{"compound": "Au5Sb3", "space_group": "No. 123", "method": "r²SCAN", "σ_abs/V for a small spherical nanoparticle in water at λ = 400–700 nm [μm²/μm³]": 11, "σ_abs/V for a small spherical nanoparticle in water at λ = 700–1350 nm [μm²/μm³]": 1.9}